1. Ta at the coincidence interface of Cu(111) with Ta-terminated trigonal Ta2N(0001), most stable site, one solute atom per 0.72 nm², matched at 13:9 surface cells, rotated by 13.9°, Ta2N strained by -1.2% and -1.2%: DFT (r2SCAN) (remark: an idealized interface, with no sites tried inside the Ta2N) shortest Ta-Cu distance from the solute 2.49 Å, shortest Ta-Ta distance from the solute 2.77 Å, Bader charge of the Ta solute 0.74 e, Voronoi volume of the Ta solute 13.6 Å³